r2SCAN gives LuSe2S in Cmcm a volume of 21.7 A^3/atom.
r²SCAN+D4 gives HTeO2F in P212121, No. 19 a volume of 12.6 A^3/atom.